Simulation summary

[r²SCAN] Co2Ta9S6 [P-62m]: nearest neighbours (Ta–S) = 2.38 Å, nearest neighbours (Co–Ta) = 2.43 Å
[r²SCAN+U+rVV10] K3Ag2NiBr9 [P21/m]: nearest neighbours (Ni–Br) = 2.47 Å, nearest neighbours (Ag–Br) = 2.64 Å, nearest neighbours (K–Br) = 3.22 Å
[r²SCAN+U] K4SrPu3O12 [R-3]: nearest neighbours (Pu–O) = 1.90 Å, nearest neighbours (Sr–O) = 2.42 Å, nearest neighbours (K–O) = 2.86 Å
[r²SCAN+U+rVV10] SrPb2MnCl8 [P2/m]: nearest neighbours (Mn–Cl) = 2.55 Å, nearest neighbours (Sr–Cl) = 2.86 Å, nearest neighbours (Pb–Cl) = 2.87 Å
[r²SCAN] ScZr3Zn4 [P4/mmm]: nearest neighbours (Sc–Zn) = 2.86 Å, nearest neighbours (Zr–Zn) = 2.88 Å
[r²SCAN+rVV10] YMgSb [I4/mmm]: nearest neighbours (Mg–Sb) = 3.04 Å, nearest neighbours (Y–Sb) = 3.06 Å
[r²SCAN] YNbFe10 [Pmmm]: nearest neighbours (Fe–Fe) = 2.42 Å, nearest neighbours (Nb–Fe) = 2.76 Å, nearest neighbours (Y–Fe) = 2.90 Å
[r²SCAN] Ni2RhS4 [P-1]: nearest neighbours (Ni–S) = 2.21 Å, nearest neighbours (Rh–S) = 2.38 Å